First-principles data

formula	system	theory	remark	intrinsic coercive field from the path's steepest slope (forward) [MV/cm]	intrinsic coercive field from the path's steepest slope (backward) [MV/cm]
Sn-doped polar orthorhombic Hf₀.₅Zr₀.₅O₂ (Pca2₁) with Sn on 6.25% of cation sites	(001) layer under equibiaxial strain of +2%, one Hf₁₅Zr₁₅Sn₂O₆₄ special quasi-random cell, domain-wall-free switching through Pbcm with oxygen displaced across the cation layers	r²SCAN	the same calculation in r2SCAN+rVV10 missed its lab check; real films switch at far lower fields	16.2	16.3
polar orthorhombic (Pca21) HfO₂ with S on 1.56% of the anion sites	Hf₃₂O₆₃S simulation cell under stress-free conditions, homogeneous 180° switching with the roles of the ferroelectric and spacer layers reversed	r2SCAN+rVV10	this method missed its lab check; real films switch at far lower fields	14.3	13.3
ZrO₂:(Zn,W) in the polar Pca2₁ phase, on 3.12% and 3.12% of cation sites respectively	unstressed, one Zr₃₀ZnWO₆₄ SQS, uniform polarization inversion, SA-type oxygen displacement across the cation planes, Pbcm structure on the path	r²SCAN	the same calculation in r2SCAN+rVV10 missed its lab check; real films switch at far lower fields	14.4	14.4
polar orthorhombic (Pca21) HfO2 with Se on 3.12% of the anion sites	stress-free, Hf32O62Se2 cell, uniform polarization reversal with the polar and spacer layers swapping roles	LDA	the same calculation in r2SCAN+rVV10 missed its lab check; real films switch at far lower fields	20.4	11.8
wurtzite AlN with Hf on 6.25% of the cation sites and compensating vacancies on 2.08% of the cation sites	(0001) film at -3% biaxial strain, one quasi-random Al44Hf3N48 cell, uniform polarization reversal through the layered hexagonal structure	r2SCAN+rVV10	this method missed its lab check; real films switch at far lower fields	44.6	44.7
ZrO₂:(Ba,Ta) in the polar Pca2₁ phase, on 6.25% and 12.5% of cation sites respectively	σ = 0, Zr₂₆Ta₄Ba₂O₆₄ SQS (one configuration), homogeneous P reversal through P4_2/nmc	LDA	the same calculation in r2SCAN+rVV10 missed its lab check; real films switch at far lower fields	11.7	11.5
Zr-substituted wurtzite Al₀.₇₅Sc₀.₂₅N (cation-site fraction 6.25%) with compensating cation vacancies (cation-site fraction 2.08%)	biaxially strained (-2%) (0001) film, single Al₃₂Sc₁₂Zr₃N₄₈ SQS, coherent polarization reversal through the layered hexagonal phase	r2SCAN+rVV10	this method missed its lab check; real films switch at far lower fields	28.2	27.9
polar orthorhombic (Pca21) HfO2 with La on 12.5% of the cation sites and compensating vacancies on 3.12% of the O sites, with the dopants clustered on neighbouring sites	stress-free, Hf28La4O62 cell, uniform polarization reversal with oxygen crossing the cation planes, through Pbcm	LDA	the same calculation in r2SCAN+rVV10 missed its lab check; the polar phase is strongly distorted; real films switch at far lower fields	22.9	22.6